Simulation summary

| Compound | Symmetry | System | Functional | Remark | Result |
|---|---|---|---|---|---|
| LuPd2Si(100) | Pnma, orthorhombic | film thickness 7.1 Å | EV93 | - | DOS near E_F (about ±0.2 eV) 0.750 states/eV per atom |
| Al5Ir4Ta | P4/mmm, tetragonal | - | SCAN+rVV10 | doubtful: it includes the strain energy of another functional's geometry | E_form -1.01 eV per atom |
| C5NbSi4 | P3m1, trigonal | - | GFN1-xTB (tight binding) | - | DOS near E_F (about ±0.4 eV) 0.326 states/eV per atom |
| Cd3S2Se | P63mc | (10-10) surface, 7.3 Å film | r2SCAN | - | IP 6.00 eV |
| CNTa2 | P-6m2, hexagonal | O_N (site 2 of 2), 25% O doping | PBEsol | - | DOS near E_F (about ±0.4 eV) 0.395 states/eV per atom |
| IrNb2Rh | P4/mmm, tetragonal | Ta_Nb, 1 in every 16 substituted | r2SCAN+SOC | - | DOS near E_F (about ±0.4 eV) 0.791 states/eV per atom |
| O2Y | C2/m, monoclinic | - | SevenNet-0 (machine-learned potential) | - | E_form -2.94 eV per atom |
| AlTi2W | P4/mmm, tetragonal | - | PET-MAD-S 1.6 (machine-learned potential) | - | atomic volume 16.1 Å³/atom |